Computed values

1. ordered Mg$_{0.5}$Cd$_{0.5}$Se in No. 122, cell parameters taken from MgHgSe$_{2}$: DFT-LDA calculated E$_{g}$^dir 1.287 eV
2. CaGeTe$_{2}$ in No. 123: GLLB-SC (remark: doubtful) calculated E$_{g}$^dir 1.324 eV